{"compound": "AlGa2AsSb2", "space_group": "Pm, monoclinic", "system": "neutral V_Al (next to 1 As and 3 Sb), 24-atom supercell", "method": "hybrid DFT (HSE06)", "calculated maximum gap around the Fermi energy [eV]": 0.277, "calculated HOMO-LUMO gap [eV]": 0.000}
{"compound": "TlKRb2Br4", "space_group": "P2/m, monoclinic", "method": "LC-ωPBE", "calculated maximum gap around the Fermi energy [eV]": 9.391, "calculated HOMO-LUMO gap [eV]": 9.391}